At the r2SCAN+U level, orthorhombic Ca₃Mo₂O₇ [Cmc2₁, orthorhombic] shows an average Ca Bader charge of 1.59 e, an average Mo Bader charge of 2.32 e and an average O Bader charge of -1.34 e.
According to DFT-r2SCAN, PdAg4Sn [C2/m] has an average Pd Bader charge of -0.32 e, an average Ag Bader charge of -0.02 e and an average Sn Bader charge of 0.41 e.
At the DFT-r2SCAN level, CaLa2Au3 [Cmmm] shows an average Ca Bader charge of 1.39 e, an average La Bader charge of 1.50 e and an average Au Bader charge of -1.46 e.
According to DFT-r2SCAN, hexagonal TiPtIn [P6̄2m, hexagonal] has an average Ti Bader charge of 1.42 e, an average Pt Bader charge of -1.64 e and an average In Bader charge of 0.22 e.
At the r2SCAN+rVV10 level, orthorhombic LaInSe₂ [Amm2, orthorhombic] shows an average La Bader charge of 1.72 e, an average In Bader charge of 0.54 e and an average Se Bader charge of -1.13 e.
According to DFT-r2SCAN, orthorhombic VCo₆Zn₅ [Cmmm, orthorhombic] has an average V Bader charge of 1.02 e, an average Co Bader charge of -0.25 e and an average Zn Bader charge of 0.10 e.
According to r2SCAN+rVV10, monoclinic C₇H₁₁N₃O₅ [P2₁, monoclinic] has an average C Bader charge of 0.91 e, an average H Bader charge of 0.25 e, an average O Bader charge of -1.20 e and an average N Bader charge of -1.02 e.
According to r2SCAN+U+rVV10, Cs2KCr2Br7 [I4/mmm] has an average Cs Bader charge of 0.84 e, an average K Bader charge of 0.88 e, an average Cr Bader charge of 1.26 e and an average Br Bader charge of -0.73 e.